First-principles data

La2Mo3O12 (C2/c); DFT-r2SCAN; bulk modulus K 59 GPa
C8H24Cl2N2O (C2/c, monoclinic); r²SCAN+rVV10; Pugh's ductility index (B/G) 2.98; longitudinal speed of sound 4.13 km s⁻¹; shear wave velocity 1.99 km s⁻¹; average elastic wave velocity vm 2.23 km s⁻¹; θD 328 K; glass limit of κ_lat 1.1 W/m-K
strontium chromium osmium oxide SrCrOsO6 (P312, trigonal); DFT-r2SCAN; highest spin moment in any atom-centred sphere 2.03 Bohr magnetons
Ni5PtSe8 (F-43m); DFT-r2SCAN; magnetic transition temperature (MFA) 92 K; θCW -4.4 K; spin-wave bandwidth 231 meV
intermetallic Nb2Co3Ni3 (Pmmm, orthorhombic); DFT-r2SCAN; interband ε2 at 3 eV 30; interband ε2 at 5 eV 7.8
C22H12N6NiS4 (P-1, triclinic); DFT-HSE06; calculated smallest direct gap 0.44 eV
intermetallic NiRuRhIr (R3m, rhombohedral); DFT-r2SCAN; N_3d(EF) of Ni in states/(eV·Ni atom) 1.43; N_4d(EF) of Ru in states/(eV·Ru atom) 1.15; N_4d(EF) of Rh in states/(eV·Rh atom) 1.08; N_5d(EF) of Ir in states/(eV·Ir atom) 0.87
SrNi(SeO4)2 (R-3); r²SCAN+U; Pugh's ductility index (B/G) 1.71; longitudinal speed of sound 4.80 km s⁻¹; shear wave velocity 2.75 km s⁻¹; average elastic wave velocity vm 3.05 km s⁻¹; θD 390 K; glass limit of κ_lat 1.1 W/m-K
scandium copper arsenide Sc6CuAs2 (P-62m, hexagonal); DFT-r2SCAN; Bader volume averaged over Sc sites 13.9 Å³; Bader volume averaged over Cu sites 32.4 Å³; Bader volume averaged over As sites 32.5 Å³
cesium thallium vanadium fluoride Cs2TlV3F12 (P-1, triclinic); r²SCAN+U; distance to the convex hull 0.0 meV/atom; density ρ 4.57 g/cm^3; E_form (SOC) -3.084 eV per atom
erbium copper tungsten oxide ErCuW2O8 (P2/c, monoclinic); DFT-HSE06 (remark: 4f levels left out); calculated E_gap 2.06 eV
zirconium iron silicide ZrFeSi2 (Cmce, orthorhombic); DFT-r2SCAN; mean Bader effective charge QB of Zr 1.47 e; mean Bader effective charge QB of Fe -0.25 e; mean Bader effective charge QB of Si -0.61 e